crystal; space group; theory; result
rocksalt GaTe; -; DFT (PBEsol); "density of states within about 0.2 eV of the Fermi level 0.388 states/eV per atom; mean Fermi velocity 11.75 10⁵ m/s"
Cs₂AgSnBr₅Cl; I4mm; DFT (PBEsol); "density of states within about 0.2 eV of the Fermi level 0.119 states/eV per atom; shear modulus (Hill average) 11.68 GPa; Young's modulus (Hill average) 30.93 GPa; elastic constant C11 42.83 GPa; elastic constant C12 25.89 GPa; elastic constant C13 18.84 GPa"
PdAgSn; P4/nmm; MACE-MPA-0 (machine-learned potential); "elastic constant C11 90.18 GPa; elastic constant C12 95.35 GPa; elastic constant C13 65.49 GPa; elastic constant C33 73.24 GPa; elastic constant C44 15.10 GPa"
MoCo₂PtSi₅; Cm; BEEF-vdW; density of states within about 0.2 eV of the Fermi level 0.168 states/eV per atom